r2SCAN+D4 predicts that LiOH·H2O (Ima2) has a bulk modulus of 40 GPa.

r2SCAN predicts that LaGdUO6 (P21/m) has a volume of 13.8 Å³/atom.

LDA against the same mixture relaxed again gives Ru5Si (P-62m) (compare: mixture) an energy in LDA above the mixture of its competing phases of 192 meV per atom.

r2SCAN gives Ho6Ir5 (Immm) a volume of 20.9 Å³/atom.

r2SCAN predicts that Be2Si2SbAs3 (C2) has a magnetic moment of 0.00 μB/atom.

r2SCAN predicts that CaMgO2 (R-3m) has a calculated band gap of 4.99 eV.

r2SCAN predicts that the CuAu5In(010) surface (P21/m) has a surface energy of 0.81 J/m2.

HSE06+D3 predicts that Cs2MgGeS4 (P42/nnm) has a formation energy of -1.20 eV/atom.

r2SCAN+rVV10 gives NaGeO(OH)3 (R-3) a bulk modulus of 46 GPa.

r2SCAN gives the (1-10) surface of Bi3AsO6 (P-1) an ionization potential of 5.40 eV.

r2SCAN gives Al7Ge33 (P-3) a formation energy of 0.05 eV/atom.

r2SCAN predicts that Ca4Tc5O20 (I41/a) (remark: the magnetic order is undecided) has a magnetic moment of 0.03 μB/atom.

r2SCAN+rVV10 gives the (100) surface of Ca4LaAsTe4 (I4/m) a surface energy of 0.62 J/m2.

r2SCAN+rVV10 predicts that Mg4CdS5 (P63/mmc) has a volume of 18.1 Å³/atom.

HSE06 gives GeTa2O6 (Cc) a calculated band gap of 3.38 eV.

HSE06 gives MgIn2As2 (P63/mmc) a density of 5.40 g/cm³ and an energy above competing phases of 75 meV/atom.

a search for hops corrected in HSE06 (with a learned potential, which alone relaxed some or all structures) predicts that SrCa2O3 (P-3m1) has a migration barrier for interstitial Cu along the easiest path, by HSE06 of 0.21 eV.

BEEF-vdW, on RPBE's structures predicts that the Ni3Ti-type HfPd3(0001) surface has an adsorption energy of H by BEEF-vdW of -0.36 eV, an adsorption energy of CO by BEEF-vdW of -0.90 eV and an adsorption energy of H less that of CO by BEEF-vdW of 0.55 eV.

r2SCAN+rVV10 gives Na2LiBiO4 (P2/c) a calculated band gap of 1.79 eV.

r2SCAN+rVV10 predicts that BaGe6 (R-3m) has a density of 5.48 g/cm³, an energy above competing phases of 73 meV/atom, a cohesive energy of 4.00 eV/atom and a states at Fermi level of 0.05 per eV per atom.

HSE06, as a correction to r2SCAN predicts that the Ba3PO2N2H(111) surface (C2/c) (remark: about 1.7 eV more on a face of like energy) has an ionisation energy by HSE06 at the most stable face of 2.36 eV and an electron affinity by HSE06 of -1.29 eV.

r2SCAN predicts that MgAl3 (Pm-3m) has a volume of 17.3 Å³/atom.

r2SCAN+rVV10 gives CsSc2As2 (I4/mmm) a bulk modulus of 25 GPa.

r2SCAN+U gives Fe9O10 (P-1) a formation energy of -1.48 eV/atom.

r2SCAN predicts that YSe2 (P4/nmm) has a magnetic moment of 0.00 μB/atom.

r2SCAN gives ScNbFeAl3 (R3m) a volume of 16.1 Å³/atom.

r2SCAN+rVV10 predicts that KAc3GeTe3 (I4132) has a shear modulus of 25 GPa and a Young's modulus of 61 GPa.

r2SCAN gives GeSiO4 (P3121) a depth of the self-trapped hole's level of 2.15 eV and a hole self-trapping energy of 0.80 eV.

r2SCAN+rVV10 predicts that Rb3LuF6 (C2/c) (without spin polarization) has a calculated least direct gap of 6.02 eV.

r2SCAN predicts that Gd5Si3 (P63/mcm) has a bulk modulus of 69 GPa.

RPBE gives the ScHf2ZrC2N2(001) surface (Pmma) (slab: large) an adsorption energy of H by RPBE of 0.56 eV.

r2SCAN gives Rh2HfSn (P63/mmc) a volume of 17.7 Å³/atom.